Computed values

Compound  Symmetry  Functional  Result  expt.
YSc$_{2}$CBi  P4/mmm  r2SCAN meta-GGA  electron occupation of the 4d subshell per yttrium atom 2.2; electron occupation of the 3d subshell per scandium atom 1.8; centroid of the occupied Sc 3d PDOS (E$_{F}$ = 0) -2.29 eV; electron occupation of the 2p subshell per carbon atom 3.5; centroid of the occupied C 2p PDOS (E$_{F}$ = 0) -2.95 eV; electron occupation of the 6s subshell per bismuth atom 1.6  -
Rb$_{3}$K$_{3}$Te$_{4}$S$_{2}$  P$\bar{6}$2m  r2SCAN+rVV10  mean net atomic charge of Rb from Bader analysis 0.78 e; mean net atomic charge of K from Bader analysis 0.82 e; mean net atomic charge of Te from Bader analysis -0.78 e; mean net atomic charge of S from Bader analysis -0.82 e  -
MgFe4(PO4)4  P1  r2SCAN+U shifted to the HSE06 gap  theoretical absorption onset relative to the band gap 0.04 eV; direct absorption onset at α = 10 μm⁻¹ 4.11 eV; 589 nm absorption coefficient due to k-conserving transitions 0.56 per μm; theoretical maximum power conversion efficiency of a 0.5 μm thick solar cell from direct absorption 7.4 %  -
CoO  R-3m  r2SCAN+U shifted to the HSE06 gap  real part of the refractive index at 589 nm with the electric field perpendicular to c 2.22; n$_{c}$(589 nm) 2.19  CoO (B1, Fm-3m): refractive index = 2.33 (at 589 nm); CoO (Fm-3m): refractive index = 2.3 (at 589 nm)
BaCu$_{2}$(PO$_{4}$)$_{2}$  P$\bar{1}$  r2SCAN meta-GGA  E above hull 10 meV/atom; atomization energy per atom 5.20 eV atom⁻¹; crystallographic density D$_{x}$ 4.68 g cm⁻³  -
Rb$_{2}$Ge$_{2}$Se$_{5}$  C2/c  r2SCAN+rVV10  effective mass of holes at 8° to the bc-plane normal 1.6 mₑ; hole mass along the b-axis 1.8 mₑ; m$_{h}$* (8° from c) 4.7 mₑ  -
Fr$_{2}$Mg$_{2}$Te$_{3}$  C2/m  r2SCAN+rVV10 shifted to the HSE06 gap  static refractive index n(0) 2.18; electronic part of the relative permittivity (ε$_{el}$) 4.77; refractive index at a wavelength of 589 nm 2.33; birefringence in the long-wavelength limit 0.024; birefringence at 589 nm 0.025; direct absorption onset at α = 1 μm⁻¹ 3.00 eV  -
Sr2Rh2GeSi  P4mm  r2SCAN+rVV10  stiffness coefficient c$_{11}$ 132 GPa; stiffness coefficient c$_{12}$ 47.6 GPa; stiffness coefficient c$_{13}$ 20.2 GPa; stiffness coefficient c$_{33}$ 27.9 GPa; stiffness coefficient c$_{44}$ 23.6 GPa; stiffness coefficient c$_{66}$ 71.8 GPa  -
Mg$_{17}$CoAl$_{11}$  Cm  r2SCAN meta-GGA  net magnetic moment μ 0.0 μB per atom  -
Na$_{2}$BaCuF$_{8}$  P$\bar{1}$  r2SCAN meta-GGA  ΔE$_{f}$ -2.6 eV atom⁻¹  -
K2HgS2  Pbcm  r2SCAN+rVV10  electron occupation of the 3p subshell per potassium atom 6.0; occupied K 3p band center relative to the valence band maximum -13.02 eV; electron occupation of the 5d subshell per mercury atom 9.9; occupied Hg 5d band center relative to the valence band maximum -6.40 eV; electron occupation of the 3p subshell per sulfur atom 5.2; occupied S 3p band center relative to the valence band maximum -1.15 eV  -
C$_{6}$H$_{8}$N$_{6}$  C2/c  r2SCAN+rVV10  theoretical electronic band gap 3.8 eV  -
Ba$_{2}$Y$_{3}$S$_{6}$  C2/m  r2SCAN+rVV10  d$_{NN}$(Y–S) 2.76 Å; d$_{NN}$(Ba–S) 3.12 Å  -
NaAg$_{2}$SeCl$_{8}$  P2/m  r2SCAN+rVV10 shifted to the HSE06 gap  static refractive index n(0) 3.47; electronic part of the relative permittivity (ε$_{el}$) 12.0; refractive index at a wavelength of 589 nm 2.14; birefringence in the long-wavelength limit 2.287; birefringence at 589 nm 0.648; direct absorption onset at α = 1 μm⁻¹ 0.49 eV  -
C$_{15}$H$_{13}$BrCl$_{2}$N$_{2}$O$_{3}$  P$\bar{1}$  r2SCAN+rVV10  energy offset between the first and second valence bands 0.00 eV  -
Pb$_{3}$(AsO$_{4}$)$_{2}$  P2$_{1}$/c  r2SCAN meta-GGA  principal EFG component V$_{zz}$ at the As site 4.00 ×10²¹ V/m²; electric field gradient asymmetry η at the arsenic nucleus 0.73; absolute value of eQV_zz/h at the arsenic nucleus 30.1 MHz; As NQR frequency ν$_{NQR}$ (highest line) 16.3 MHz  -
SrRuIrGa$_{2}$  I$\bar{4}$m2  r2SCAN meta-GGA  D(E$_{F}$) 0.56 per eV per atom  -
CuNiCoS4  Imma  r2SCAN meta-GGA  stiffness coefficient c$_{11}$ 192 GPa; stiffness coefficient c$_{12}$ 78.7 GPa; stiffness coefficient c$_{13}$ 85.1 GPa; stiffness coefficient c$_{22}$ 189 GPa; stiffness coefficient c$_{23}$ 87.7 GPa; stiffness coefficient c$_{33}$ 183 GPa  -
Na$_{3}$Tl$_{3}$PbCl$_{8}$  R$\bar{3}$m  r2SCAN+rVV10 shifted to the HSE06 gap  direct absorption onset at α = 1 μm⁻¹ 4.67 eV; theoretical absorption onset relative to the band gap 0.86 eV; direct absorption onset at α = 10 μm⁻¹ 4.82 eV; 589 nm absorption coefficient due to k-conserving transitions 0.00 per μm; theoretical maximum power conversion efficiency of a 0.5 μm thick solar cell from direct absorption 0.0 %  -
Ba$_{2}$SnBi$_{2}$  Cmc2$_{1}$  r2SCAN+rVV10  d$_{NN}$(Sn–Bi) 2.93 Å; d$_{NN}$(Ba–Bi) 3.51 Å  -
LaNi$_{6}$As$_{4}$  P$\bar{6}$m2  r2SCAN meta-GGA  ε$_{2}$^inter(3 eV) 14; ε$_{2}$^inter(5 eV) 9.8  -
V2Se3  C2/c  r2SCAN meta-GGA  mean Bader atomic volume of vanadium 10.6 Å3; mean Bader atomic volume of selenium 26.2 Å3  -
antiperovskite Lu$_{3}$InN  Pm$\bar{3}$m  r2SCAN meta-GGA  modulus of elasticity in shear 79.6 GPa; Young's modulus E 190 GPa; Poisson's ratio 0.19; crystallographic density D$_{x}$ 10.8 g cm⁻³; bulk modulus (K) 104 GPa; elastic anisotropy index Aᵁ 0.00  -
Cs$_{3}$OAt  P6$_{3}$/mmc  r2SCAN+rVV10  volume per atom 40 Å3/atom  -